DFT results

Formula  Case  Method  ⁶⁹Ga nuclear quadrupole coupling eQV_zz/h [MHz]  Atomic spin population (Voronoi partitioning) [electrons]
wurtzite GaN  Al–Mn complex (AlGa–MnGa), charge +1, spin 3/2, about C1 symmetry, nucleus: Ga with 4 N at 1.93 to 2.00 Å, 3.22 Å from the atom with the most spin  r2SCAN on HSE06 geometries  14.4  0.013